[rVV10] Hf2Sn2S5Se3 in P3m1, As substituting for S (site 4 of 5), 1 in 15 (remark: doubtful: the moment doesn't fit the electron count, so bands are partly filled on this k-mesh): calculated largest gap near EF = 0.359 eV, calculated occupied-unoccupied gap = 0.000 eV
[HSE06+D3(BJ)] InGa₇Te₃Se₅ in P3m1, No. 156: calculated largest gap near EF = 0.974 eV, calculated occupied-unoccupied gap = 0.974 eV